Calculated properties

compound; space group; case; method; remark; energy ΔE above the bulk crystalline phase (T = 0 K) [eV/atom]; effective surface energy γ_eff at 0 K (excess energy per nominal area) [J m⁻²]
HfN; Fm-3m; free-standing 0.23 nm thick (100) film, 1 atomic layer; r²SCAN; "not checked against measurements; magnetic here, unlike the bulk, perhaps spuriously"; 1.205; 1.90
Al3Hf; I4/mmm; free-standing 1.15 nm diameter [100] nanowire, D022 structure, 24 atoms per repeat, as Al18Hf6; RPBE on rescaled r²SCAN geometries; "not checked against measurements; partly reconstructed from the ideal cut"; 0.687; 1.82